First-principles data

formula	symmetry	functional	remark	relative energy vs. the P6422 polymorph [meV atom⁻¹]
AlPO4	P21	SevenNet-0 (machine-learned potential)	-	-10.13
vanadium disilicide (VSi2)	#225	LDA	doubtful	758.2
niobium disilicide (NbSi2)	#191	LDA	-	505.6